With PET-MAD-S 1.6 (machine-learned potential), we obtain for BaPt4In6 (No. 121) a ΔH_f of -0.66 eV per atom.
With r2SCAN+D3(BJ)-ATM+SOC, we obtain for a neutral Ta self-interstitial in TaZrS4 (No. 10) (24-atom cell) an electronic density of states near the Fermi level (within about 0.4 eV) of 0.467 states/eV per atom.
With optB88-vdW, we obtain for Ir at the Sn position in cubic SnO2 (No. 205) (1 in 8) a substitutional energy of 2.62 eV.
Calculations on I at the Se position (site 2 of 5) in Cd3Zn3Se5Te (No. 156) (1 in 15) with HSE (remark: doubtful: it includes the strain energy of another functional's geometry) yield a substitutional energy of 1.65 eV.
With DD-r2SCANH, we obtain for a neutral Al vacancy defect (site 4 of 5) in Ga2Al5PAs6 (No. 8) (28-atom cell) (remark: doubtful) a net spin magnetisation per cell of 0.500 μB and a max. atomic spin moment m_s of 0.104 μB.
Calculations on Ca2TiPb3O10 (No. 2) with GGA-PBEsol yield a ΔH_f of -1.88 eV per atom.
Calculations on Bi at the In position (site 2 of 2) in ordered Sc4.5In1.5N (No. 164) (1 in 6) with GGA-PBEsol yield a substitutional energy of 0.12 eV.
Calculations on Si substituting for In in Y6In2O (Fm-3m) (1 in 8) with r²SCAN yield an electronic density of states near the Fermi level (within about 0.4 eV) of 0.894 states/eV per atom.
Calculations on Sb at the Pb position (site 3 of 3) in ordered PbHf0.75Ti0.25O3 (No. 6) (1 in 8) with HSE yield a calculated maximum gap around the Fermi energy of 2.315 eV, a calculated E_LUMO − E_HOMO of 1.577 eV, a net spin magnetisation per cell of 1 μB and a max. atomic spin moment m_s of 0.744 μB.
Calculations on Hg at the In position in InAuZrTe3 (No. 2) (1 in 6) with HSE (remark: doubtful: it includes the strain energy of another functional's geometry) yield a substitutional energy of 0.35 eV.
With GGA-PBEsol, we obtain for Zn substituting for As in ThCr2Si2-type BaRu2As2 (I4/mmm) (10% Zn) an electronic density of states near the Fermi level (within about 0.4 eV) of 0.473 states/eV per atom.
With r2SCAN+SOC, we obtain for the (101) surface of Sr4Mg5La (P4/mmm) (12.0 Å film) an E_vac − E_F of 2.90 eV.
With r²SCAN, we obtain for the (10-10) surface of Pd6Ge2As (P-62m) (11.9 Å film) an electronic density of states near the Fermi level (within about 0.2 eV) of 0.280 states/eV per atom.
Calculations on the (110) surface of PtHg (P4/mmm) (4.2 Å film) with HSE (remark: doubtful) yield an electronic density of states near the Fermi level (within about 0.2 eV) of 0.276 states/eV per atom.
With rev-vdW-DF2, we obtain for ordered GaSe0.375S0.625 (No. 8) an average distance d_avg from Se to the 3 nearest atoms of 2.464 Å and an average distance d_avg from S to the 3 nearest atoms of 2.362 Å.
With HSE, we obtain for N at the C position in Si2C (No. 141) (1 in 10) an electronic density of states near the Fermi level (within about 0.4 eV) of 0.103 states/eV per atom.
With r²SCAN, we obtain for a (11-20)-oriented surface of ordered Mg0.5Hg0.25Zn0.25Te (No. 156) (9.0 Å film) an E_vac − E_VBM of 5.70 eV.
With TM, we obtain for CaAuAl2 (No. 63) an electronic density of states near the Fermi level (within about 0.2 eV) of 0.304 states/eV per atom.
Calculations on the (010) surface of BaLaNO (Pca21) (8.6 Å film) with HSE yield a mean nearest-neighbour distance of 2.385 Å, a distance between the top and bottom atomic planes of the slab of 6.274 Å and a minimum nearest-neighbour distance of 2.324 Å.
With HSE, we obtain for CoPt4Ni4 (No. 139) an electronic density of states near the Fermi level (within about 0.2 eV) of 0.397 states/eV per atom, a degree of spin polarisation around E_F of -31.77 % and a max. atomic spin moment m_s of 2.347 μB.
With GGA-PBEsol, we obtain for Pd at the Ni position (site 2 of 4) in IrCo5Ni4 (No. 156) (8.33% Pd) a max. atomic spin moment m_s of 1.722 μB.
Calculations on ordered K0.5Rb1.5TeBr4I2 (No. 6) with GGA-PBEsol yield a reciprocal of the direction-averaged inverse hole effective mass of 1.032 mₑ and an enthalpy of mixing ΔH_mix from the C2/m end members K2TeBr4I2 and Rb2TeBr4I2 of 0.847 meV/atom.
Calculations on the (101) surface of rutile VO2 (P42/mnm) (9.5 Å film) with HSE03 yield a max. atomic spin moment m_s of 1.289 μB.
Calculations on the (100) surface of PdAu2Al6 (Immm) (4.2 Å film) with r²SCAN yield a calculated band gap of 0.00 eV.